Calculated properties

At the rev-vdW-DF2 level, atomic H adsorbed on Ru/Si-terminated CsCl-type RuSi(110) precovered with 9.3 SiCl per nm² (surface cell area 0.97 nm²) (remark: the surface itself rearranges; an adsorbed state may be short-lived; the layer has a lower arrangement that the search missed) shows a shortest H–Ru bond length between adsorbate and surface of 1.65 angstrom.